{"formula": "Zn5Hg3S8", "sg": "P3m1", "xc": "Stillinger-Weber (force field)", "atomic volume [A^3/atom]": 21.7}